A surface Zn atom (bonded to O and 2 F, and to N of the adsorbate; 0.2 Å below the adsorbate-free surface's top heavy atom) beside intact adsorbed pyridine on wurtzite ZnO(10-10) fluorinated to 11.9 F/nm² (coverage 0.75 per nm²) was studied in PBEsol ΔSCF on r2SCAN+rVV10 geometries (remark: its lab check passed, but had no case like this; the surface is metastable, as it has a lower form; a bond of the surface opens), where its Zn 2p3/2 binding energy shift relative to the substrate peak equals 0.44 eV.